First-principles data

With DFT-r2SCAN, we obtain for zinc-blende lithium fluoride in F4̄3m a ΔE relative to the B1 phase of 48.56 meV atom⁻¹. With MACE-MPA-0 (machine-learned potential), we obtain for magnesium oxide (MgO) in R3̄m a ΔE relative to the B1 phase of 58.83 meV atom⁻¹. With DFT-PBEsol, we obtain for cesium chloride (CsCl) in F4̄3m a ΔE relative to the B1 phase of 100.2 meV atom⁻¹. Calculations on WC-type hafnium nitride with r2SCAN+SOC (remark: doubtful: it includes the strain energy of another functional's geometry) yield a ΔE relative to the B1 phase of 400.0 meV atom⁻¹. With rev-vdW-DF2, we obtain for germanium telluride (GeTe) in F4̄3m a ΔE relative to the B1 phase of 322.4 meV atom⁻¹. With DFT-PBE, we obtain for InTe in Pm-3m a ΔE relative to the B1 phase of 216.6 meV atom⁻¹. Calculations on CsCl-type tin telluride with MS2 (remark: doubtful: it includes the strain energy of another functional's geometry) yield a ΔE relative to the B1 phase of 204.4 meV atom⁻¹. Calculations on BaS in Pm-3m with vdW-DF-cx yield a ΔE relative to the B1 phase of 137.0 meV atom⁻¹. Calculations on silver chloride (AgCl) in P6₃mc with DFT (LDA) yield a ΔE relative to the B1 phase of 40.79 meV atom⁻¹. Calculations on germanium monosulfide (GeS) in F4̄3m with PW91 (remark: doubtful: it includes the strain energy of another functional's geometry) yield a ΔE relative to the B1 phase of 279.4 meV atom⁻¹. Calculations on ScN in P-6m2 with rev-vdW-DF2 yield a ΔE relative to the B1 phase of 529.5 meV atom⁻¹. With DFT-PBEsol, we obtain for wurtzite InSb in P63mc (started as wurtzite) a ΔE relative to the B1 phase of -72.02 meV atom⁻¹. With DFT-r2SCAN, we obtain for LuSe in P63mc (remark: doubtful: it includes the strain energy of another functional's geometry) a ΔE relative to the B1 phase of 457.4 meV atom⁻¹. Calculations on rock-salt magnesium telluride (started as P3221) with DFT (LDA) (remark: doubtful: it includes the strain energy of another functional's geometry) yield a ΔE relative to the B1 phase of 2.25 meV atom⁻¹. With DFT-PBEsol, we obtain for sodium bromide (NaBr) in F4̄3m a ΔE relative to the B1 phase of 94.60 meV atom⁻¹. With DFT-PBE, we obtain for NaCl in P63/mmc (started as P-62m) a ΔE relative to the B1 phase of 58.76 meV atom⁻¹. Calculations on germanium selenide (GeSe) in P6₃/mmc with DFT (LDA) (remark: doubtful: it includes the strain energy of another functional's geometry) yield a ΔE relative to the B1 phase of 81.29 meV atom⁻¹. With MACE-MPA-0 (machine-learned potential), we obtain for ScAs in P63/mmc (started as wurtzite) a ΔE relative to the B1 phase of 212.7 meV atom⁻¹. With DFT (LDA), we obtain for hafnium carbide (HfC) in P6₃/mmc (started as NiAs type) (remark: doubtful: it includes the strain energy of another functional's geometry) a ΔE relative to the B1 phase of 572.7 meV atom⁻¹. Calculations on PbTe in Pm-3m with rSCAN (remark: doubtful: it includes the strain energy of another functional's geometry) yield a ΔE relative to the B1 phase of 280.6 meV atom⁻¹. With DFT-PBE, we obtain for lithium bromide (LiBr) in F4̄3m (remark: doubtful: it includes the strain energy of another functional's geometry) a ΔE relative to the B1 phase of -26.48 meV atom⁻¹. Calculations on WC-type niobium nitride in P6̄m2 with WC (remark: doubtful: it includes the strain energy of another functional's geometry) yield a ΔE relative to the B1 phase of -164.6 meV atom⁻¹. Calculations on lutetium monosulfide (LuS) in P6₃mc with DFT-PBE (remark: doubtful: it includes the strain energy of another functional's geometry) yield a ΔE relative to the B1 phase of 469.2 meV atom⁻¹. With MACE-MPA-0 (machine-learned potential), we obtain for strontium oxide (SrO) in P6₃/mmc (started as wurtzite) a ΔE relative to the B1 phase of 47.06 meV atom⁻¹.